Computed values

According to DFT (r2SCAN), Ba5Sb2O2 (Cmmm) has a ρ_calc of 5.31 g cm⁻³ and an E_coh per atom of 4.30 eV per atom. At the r²SCAN+U level, Hg2Ni3O8 (C2/m) shows a ρ_calc of 8.10 g cm⁻³ and a decomposition energy ΔE_d (compound minus competing phases) of 94 meV per atom.